First-principles data

Compound; Space group; Case; Functional; Net spin on the atom (in its Voronoi cell) [electrons]
diamond cubic Si; Fd-3m; interstitial Ir, charge 0, spin 1/2, about Cs symmetry, nucleus: Si with 4 Si at 2.36 to 2.37 Å, 5.95 Å from the atom with the most spin, mean of 2 alike; PBEsol on HSE06 geometries; 0.014